Task: estimate the DFT (r2SCAN) result for a neutral aluminum-on-silver antisite defect in RuNiAgAl2 [I4mm] (25-atom cell).
Answer: density of states within about 0.4 eV of the Fermi level 0.412 states/eV per atom